First-principles data

Task: estimate the r2SCAN+U result for CsSr<sub>2</sub>PuO<sub>5</sub> (space group Immm).
Answer: net spin moment 0.0 μ_B/atom

Task: estimate the DFT (r2SCAN) result for Na<sub>2</sub>Sn<sub>3</sub>F<sub>8</sub> (space group P1).
Answer: calculated bandgap 3.4 eV

Task: estimate the r2SCAN+U result for KInPuCl<sub>5</sub> (space group P-1).
Answer: electric field gradient V<sub>zz</sub> at K 1.14 ×10²¹ V/m², electric field gradient asymmetry η at the potassium nucleus 0.17, K quadrupolar coupling magnitude 1.66 MHz, max. NQR freq. (K) 0.835 MHz, electric field gradient V<sub>zz</sub> at In 2.99 ×10²¹ V/m² and electric field gradient asymmetry η at the indium nucleus 0.95

Q: What does r2SCAN+U give for CaFeP2O7 (space group P21/c)?
A: The electric field gradient V<sub>zz</sub> at Ca is 0.92 ×10²¹ V/m², the electric field gradient asymmetry η at the calcium nucleus is 0.83, the Ca quadrupolar coupling magnitude is 0.911 MHz, the max. NQR freq. (Ca) is 0.181 MHz, the electric field gradient V<sub>zz</sub> at Fe is 14.8 ×10²¹ V/m² and the electric field gradient asymmetry η at the iron nucleus is 0.38.